First-principles data

Within LDA, Ta₃NbSe₃S₃ [Pm] (remark: doubtful: it includes the strain energy of another functional's geometry) is found to have a mixing energy relative to Nb₄Se₃S₃ and Ta₄Se₃S₃ in the Pm structure of -0.280 meV atom⁻¹.